Crystal	Symmetry	System	Method	Result
GeTiO3	R-3	-	rev-vdW-DF2	volume 14.1 Å3/atom
Ru₂HfSc (110) surface	#123	film thickness 4.6 Å	GGA-PBEsol	DOS near EF (about ±0.2 eV) 1.063 states/eV per atom
Al₃Pd₅	#55	neutral point defect Al_Pd (next to 6 Al and 7 Pd), 32-atom host supercell	RPBE	DOS near EF (about ±0.4 eV) 0.337 states/eV per atom
ordered SrHf₀.₅Ti₀.₅O₃ (100) surface	#87	film thickness 5.7 Å	MACE-MPA-0 (machine-learned potential)	E_surf 0.87 J m⁻²